{"compound": "ordered Zr0.25Ti0.75N", "space_group": "Pm-3m, cubic", "system": "isolated Pd impurity", "method": "DFT-r2SCAN", "remark": "it replaces N", "heat of solution at saturation [eV]": 2.06}